compound, space group, functional, result
PdAu2Zn, #123, r²SCAN, calculated SOC-corrected band gap 0.00 eV
Ca5PdAg2, #55, r²SCAN, ε2 at 0.5 eV excluding the intraband (Drude) term 77; ε2 at 0.75 eV excluding the intraband (Drude) term 50; ε2 at 1 eV excluding the intraband (Drude) term 35; ε2 at 1.25 eV excluding the intraband (Drude) term 23; ε2 at 1.5 eV excluding the intraband (Drude) term 16; ε2 at 2 eV excluding the intraband (Drude) term 7.0
LaRuAs2, #139, r²SCAN, Bader volume averaged over La sites 21.6 Å^3; Bader volume averaged over Ru sites 17.6 Å^3; Bader volume averaged over As sites 23.5 Å^3
RbHg2InTe4, #23, r2SCAN+rVV10, energy above the ground-state hull 24 meV/atom; E_coh 2.38 eV per atom; density 6.14 g/cm3; energy of formation including the spin-orbit interaction -0.507 eV per atom
BaSr4O5, C2/m, r2SCAN with spin–orbit coupling, valence-band spin-orbit splitting ΔSO 0.16 eV; hole-band spin splitting 0.00 meV; k-linear spin-splitting coefficient of the valence band 0.00 eV Å; conduction-band spin splitting 0.00 meV; conduction band spin splitting parameter αc 0.00 eV Å
BaCa6V4O17, #166, r2SCAN shifted to the HSE06 gap, direct absorption onset at α = 1 μm⁻¹ 4.08 eV; calculated absorption onset energy minus bandgap 0.00 eV; direct absorption onset at α = 10 μm⁻¹ 4.08 eV; optical absorption coefficient for vertical transitions at a wavelength of 589 nm 0.00 per μm; limiting efficiency of a 0.5-micrometre-thick solar cell based on the direct absorption spectrum 0.0 %
barium ethanedioate, #2, r2SCAN with spin–orbit coupling, hole-band spin splitting 0.00 meV; k-linear spin-splitting coefficient of the valence band 0.00 eV Å; conduction-band spin splitting 0.00 meV; conduction band spin splitting parameter αc 0.00 eV Å
ScHfIn, I4mm, r²SCAN, wavelength of the reflectance dip 520 nm; reflectivity at the dip wavelength 51 %